Calculated properties

| compound | system | method | remark | shortest Sn-S bond distance (Sn coordination number 5) [Å] | max d(Sn-S) for CN(Sn) = 5 [Å] |
|---|---|---|---|---|---|
| an SnS-type monolayer of SnS | at -4% biaxial strain, relaxed from a polar start | r2SCAN+rVV10 | not checked against measurements | 2.58 | 3.11 |